Calculated properties

crystal  system  functional  remark  result
cubic BN (F-43m) with a 6.25% Ge fraction on the N sublattice (5.3×10²¹ cm⁻³)  neutral dopants in a periodic supercell, lattice constants fixed at the undoped r2SCAN values, -43m site symmetry, without SOC  LAK on r2SCAN geometries  not checked against measurements; another form is close in energy, and other methods may prefer it; its carriers are neither clearly free nor bound; the valence band edge is ill-defined  calculated mean height above the valence band edge of the majority-spin impurity band in the forbidden gap 1.51 eV; calculated in-gap impurity band minimum above the VBM (majority spin) 1.09 eV; calculated highest energy of the dopant-induced gap band in the majority spin channel with respect to the VBM 2.08 eV; fractional occupancy f of the majority-spin impurity band within the gap 100 %; percentage germanium character of the dopant-induced in-gap band in the majority spin channel 35 %; in-gap IB weight on the NN atoms of Ge (majority spin, ↑) 28 %
3C-SiC (F-43m) with Mn on 3.12% of the Si sites (1.5×10²¹ cm⁻³)  periodic array of neutral dopants, at the undoped r2SCAN lattice, no spin-orbit coupling  r2SCAN  not checked against measurements  calculated mean height above the valence band edge of the majority-spin impurity band in the forbidden gap 1.47 eV; calculated in-gap impurity band minimum above the VBM (majority spin) 1.26 eV; calculated highest energy of the dopant-induced gap band in the majority spin channel with respect to the VBM 1.63 eV; fractional occupancy f of the majority-spin impurity band within the gap 33 %; percentage manganese character of the dopant-induced in-gap band in the majority spin channel 47 %; in-gap IB weight on the NN atoms of Mn (majority spin, ↑) 25 %
ZnTe (F-43m) at 6.25% Ga occupancy of the Zn site (1.1×10²¹ Ga atoms per cm³)  ordered doping with neutral centers, lattice parameters constrained to undoped r2SCAN+rVV10 values, excluding spin-orbit coupling  LAK on r2SCAN geometries  not checked against measurements; its carriers are neither clearly free nor bound  calculated mean height above the valence band edge of the majority-spin impurity band in the forbidden gap 1.62 eV; calculated in-gap impurity band minimum above the VBM (majority spin) 1.28 eV; calculated highest energy of the dopant-induced gap band in the majority spin channel with respect to the VBM 1.70 eV; fractional occupancy f of the majority-spin impurity band within the gap 100 %; percentage gallium character of the dopant-induced in-gap band in the majority spin channel 30 %; in-gap IB weight on the NN atoms of Ga (majority spin, ↑) 50 %
MgZnO₂(Pmc21):Ce_Zn 12.5%, 2.6×10²¹ cm⁻³  chemically ordered alloy, periodic neutral impurities, r2SCAN lattice of the undoped host, spin-orbit coupling neglected  HSE06 on r2SCAN geometries  not checked against measurements  calculated mean height above the valence band edge of the majority-spin impurity band in the forbidden gap 2.63 eV; calculated in-gap impurity band minimum above the VBM (majority spin) 2.62 eV; calculated highest energy of the dopant-induced gap band in the majority spin channel with respect to the VBM 2.63 eV; fractional occupancy f of the majority-spin impurity band within the gap 100 %; percentage cerium character of the dopant-induced in-gap band in the majority spin channel 99 %; in-gap IB weight on the NN atoms of Ce (majority spin, ↑) 0.0 %
F-43m GaAs host with lead incorporated at 1.56% of the gallium lattice positions (3.4×10²⁰ cm⁻³)  periodic charge-neutral doping, pristine r2SCAN lattice constants, SOC not included  TASK on r2SCAN geometries  not checked against measurements  calculated mean height above the valence band edge of the majority-spin impurity band in the forbidden gap 1.33 eV; calculated in-gap impurity band minimum above the VBM (majority spin) 0.97 eV; calculated highest energy of the dopant-induced gap band in the majority spin channel with respect to the VBM 1.42 eV; fractional occupancy f of the majority-spin impurity band within the gap 93 %; percentage lead character of the dopant-induced in-gap band in the majority spin channel 27 %; in-gap IB weight on the NN atoms of Pb (majority spin, ↑) 47 %